Computed values

Calculations on tetragonal HfPtNi$_2$ (P4/mmm) with HSE yield a Debye temperature from elastic constants of 361.0 K.
Calculations on cubic Mg$_4$Pt$_3$AuSb$_4$ (P-43m) with r²SCAN yield a Debye temperature from elastic constants of 254.1 K.
With GGA-PBEsol, we obtain for HfZrInGa (P4mm) a Debye temperature from elastic constants of 296.3 K.
With GGA-PBEsol, we obtain for YAuSTe (R-3m) a Debye temperature from elastic constants of 155.3 K.
With GGA-PBEsol, we obtain for rhombohedral Sc$_3$InGaN$_5$ (R3m) a Debye temperature from elastic constants of 648.4 K.
With GGA-PBEsol, we obtain for trigonal Ga$_3$AlP$_2$Sb$_2$ (P3m1) a Debye temperature from elastic constants of 314.5 K.
With GGA-PBEsol, we obtain for trigonal KLiCdS$_2$ (P3m1) a Debye temperature from elastic constants of 295.1 K.
Calculations on tetragonal Rb$_3$AuI$_2$ (I4/mmm) with DFT-LDA yield a Debye temperature from elastic constants of 110.0 K.
With HSE, we obtain for orthorhombic RePd$_2$PtO$_6$ (Cmmm) (remark: doubtful: it relaxed to a cell whose proportions differ from the given one's by over 8%) a Debye temperature from elastic constants of 358.1 K.
With GGA-PBEsol, we obtain for orthorhombic Cd$_2$HgMgS$_4$ (Pmm2) a Debye temperature from elastic constants of 216.2 K.
Calculations on Pt4AgTi3Cu2 (Pmmm) with EAM (force field) yield a Debye temperature from elastic constants of 257.5 K.
Calculations on Na4BaP2 (R-3m) with GGA-PBEsol yield a Debye temperature from elastic constants of 296.0 K.
With GGA-PBEsol, we obtain for tetragonal Ca$_2$PdH$_4$ (I4/mmm) a Debye temperature from elastic constants of 420.5 K.
With GGA-PBEsol, we obtain for orthorhombic Cu$_2$HgGeS$_2$Te$_2$ (Fmm2) a Debye temperature from elastic constants of 216.3 K.
With r²SCAN, we obtain for monoclinic ZrSe$_2$ (zirconium diselenide) (C2/m) a Debye temperature from elastic constants of 264.2 K.
Calculations on B4PAs2Sb (Pmm2) with PET-OMAD-S (machine-learned potential) yield a Debye temperature from elastic constants of 603.8 K.